Computed values

With PW91, we obtain for Pb4SeS3 (space group Pm-3m) (remark: doubtful: it includes the strain energy of another functional's geometry) an energy of mixing from PbSe and PbS in the Fm-3m structure of 9.815 meV/atom.